First-principles data

With ωB97M-V//ωB97X-D3(BJ), we obtain for gaseous Ge2 (name: digermanium) (remark: not checked against measurements) a vertical ionisation energy (VIE) of 7.57 eV, an adiabatic IE of 7.55 eV, an E(neutral) − E(anion) with both at the neutral equilibrium geometry of 1.79 eV, an adiabatic electron affinity EA_ad of 1.82 eV and a vertical detachment energy of the anion of 1.89 eV.

Calculations on gaseous SeCl2 (name: selenium dichloride) with CCSD(T)//ωB97X-D3(BJ) (remark: not checked against measurements) yield a vertical ionisation energy (VIE) of 9.35 eV, an adiabatic IE of 9.29 eV, an E(neutral) − E(anion) with both at the neutral equilibrium geometry of 0.64 eV and a vertical detachment energy of the anion of 3.74 eV.

With ωB97M-V//ωB97X-D3(BJ), we obtain for gaseous TeCl(NMe2) (name: chloro(dimethylamido)tellurium) (remark: not checked against measurements) a vertical ionisation energy (VIE) of 8.34 eV, an adiabatic IE of 7.88 eV, an E(neutral) − E(anion) with both at the neutral equilibrium geometry of 0.21 eV and an adiabatic electron affinity EA_ad of 1.51 eV.

Calculations on gaseous Pt(MeCp)Me3 (name: trimethyl(methylcyclopentadienyl)platinum) with ωB97M-V//ωB97X-D3(BJ) (remark: not checked against measurements) yield a vertical ionisation energy (VIE) of 7.90 eV, an adiabatic IE of 7.54 eV, an adiabatic electron affinity (anion optimises to a rearranged structure) of 0.23 eV and an anion vertical detachment energy (after anion rearrangement) of 2.95 eV.

Calculations on gaseous Ta(CH2Ph)Cl4 (name: (benzyl)tetrachlorotantalum) with PBE0-D3(BJ)//ωB97X-D3(BJ) (remark: not checked against measurements) yield a vertical ionisation energy (VIE) of 8.74 eV, an adiabatic IE of 8.06 eV, an E(neutral) − E(anion) with both at the neutral equilibrium geometry of 1.92 eV, an adiabatic electron affinity EA_ad of 2.17 eV and a vertical detachment energy of the anion of 2.39 eV.

Calculations on gaseous Hf(NMe2)3(OH) (name: tris(dimethylamido)(hydroxo)hafnium) with ωB97M-V//ωB97X-D3(BJ) (remark: not checked against measurements) yield a vertical ionisation energy (VIE) of 7.81 eV and an adiabatic IE of 7.09 eV.

Calculations on gaseous CrO2Br2 (name: dibromodioxochromium) with CCSD(T)//ωB97X-D3(BJ) (remark: not checked against measurements; spin-contaminated) yield a vertical ionisation energy (VIE) of 11.27 eV.

With r2SCAN-D4//ωB97X-D3(BJ), we obtain for gaseous Cu(acac)(PF3) (name: (acetylacetonato)(trifluorophosphine)copper) (remark: not checked against measurements; an electronic state is unsure) a vertical ionisation energy (VIE) of 7.96 eV.